Os2ZrSn (space group Fm-3m), temperature: 300 / Boltzmann equation in r2SCAN / r²SCAN-calculated mean κph at room temperature: 23.3 W m⁻¹ K⁻¹ / lattice thermal conductivity along the least conductive direction at room temperature (BTE, r2SCAN): 23.28 W m⁻¹ K⁻¹ / r2SCAN Boltzmann-transport lattice thermal conductivity anisotropy (highest/lowest direction) at room temperature: 1.00 / mean relative spectral width of the phonon modes at room temperature from Boltzmann transport theory at the r²SCAN level: 0.32 % / proportion of κL due to wave-like phonon tunnelling at room temperature (Boltzmann equation, r2SCAN): 0.67 %
Cs3RbAuCl3 (space group Pm-3m), temperature: 600, bands: hse06, doping: 21 / r2SCAN's bands fitted to HSE06's (with spin-orbit coupling) / band gap (+) or band overlap (−) of the band structure used, in HSE06 with SOC: 3.14 eV
Zr4O7F (space group P-43m) / r2SCAN / spin polarization of the current (negative for minority spin): 92 % / min. plasma freq. over all directions: 1.68 eV / largest principal plasma frequency: 1.68 eV / ρλ product: 24.3 10⁻¹⁶ Ω m² / ρλ along the best axis: 24.3 10⁻¹⁶ Ω m² / ρλ along the worst axis: 24.3 10⁻¹⁶ Ω m²
ScHf7Os8 (space group I4/mmm) / r2SCAN / modulus of rigidity (G): 127 GPa / Young modulus: 321 GPa
CaMgZn4N4 (space group P-3m1), (0001)-oriented surface / r2SCAN / surface energy σ: 0.8 J m-2
Ac2HPO2 (space group Pbcm) / r2SCAN+D4 / calculated Eg: 1.7 eV
γ′-TiNi3, (111)-oriented surface, spin-unpolarized / r2SCAN / surface energy σ: 2.3 J m-2
Mn2TiO6 (space group P-31m) / r2SCAN+U, quasi-harmonic to first order / mean linear thermal expansivity α (r2SCAN+U, T = 300 K): 6.1 10⁻⁶/K / average linear CTE (300–1000 K, r2SCAN+U): 7.8 10⁻⁶/K / mode-averaged Gruneisen parameter ⟨γ⟩ at room temperature calculated with r²SCAN+U: 1.40 / αK_T at room temperature from r²SCAN+U: 4.31 MPa/K
h-MgO (space group P63/mmc), temperature: 300 / Boltzmann equation in r2SCAN / r²SCAN-calculated mean κph at room temperature: 81.9 W m⁻¹ K⁻¹ / lattice thermal conductivity along the least conductive direction at room temperature (BTE, r2SCAN): 58.34 W m⁻¹ K⁻¹ / r2SCAN Boltzmann-transport lattice thermal conductivity anisotropy (highest/lowest direction) at room temperature: 2.21 / mean relative spectral width of the phonon modes at room temperature from Boltzmann transport theory at the r²SCAN level: 0.70 % / proportion of κL due to wave-like phonon tunnelling at room temperature (Boltzmann equation, r2SCAN): 0.35 % [observed: MgO (cubic, Fm-3m): thermal conductivity 36 W/(m K)]
MgZn2O3 (space group Cmc21) / HSE06+D3 / E_f: -2.0 eV/atom
MnAs2 (space group I212121) / r2SCAN / maximum local magnetic moment: 4.24 μ_B / magnetization: 0.00 T / energy change from FM to the most stable non-FM ordering: -85 meV per magnetic atom
Mg2MnTi3O8 (space group P213) / r2SCAN / E_f: -3.0 eV/atom